First-principles data

* orthorhombic Rb2TlI3 [#71], +0.75% biaxial strain in the (001) plane: r2SCAN meta-GGA min. optical phonon freq. at Γ (imag. as negative) 20.74 cm^-1
* monoclinic RbSiH2 [#5]: HSE06 hybrid DFT min. optical phonon freq. at Γ (imag. as negative) 52.43 cm^-1
* tetragonal ZrAl2Ga [#139]: PET-OMAD-S (machine-learned potential) min. optical phonon freq. at Γ (imag. as negative) 86.94 cm^-1
* Cd2ZnO3 [Cc], at 10 GPa: PET-MAD-S 1.6+D3(BJ) (machine-learned potential) min. optical phonon freq. at Γ (imag. as negative) 77.89 cm^-1
* hexagonal LaPt2Al3 [#191]: DFT (PBEsol) min. optical phonon freq. at Γ (imag. as negative) 86.88 cm^-1, ρph(300 K) in the ab plane 31.60 micro-ohm cm, phonon-induced electrical resistivity in the c direction at 300 K 18.96 micro-ohm cm, λep 0.910, electronic mean free path ℓ at 300 K 5.890 nm
* monoclinic In3GaAs3Sb [#6]: SOGGA min. optical phonon freq. at Γ (imag. as negative) 28.30 cm^-1
* orthorhombic CdMgS2 [#31], +2.4% uniaxial strain along [001]: DFT (PBEsol) min. optical phonon freq. at Γ (imag. as negative) 48.41 cm^-1, mean electronic dielectric constant ε∞ 5.067, static refractive index n(0) averaged over directions 2.251
* tetragonal MgNiO2 [#141], +1% biaxial strain in the (001) plane: HSE06 hybrid DFT (remark: not the ground state) min. optical phonon freq. at Γ (imag. as negative) 199.0 cm^-1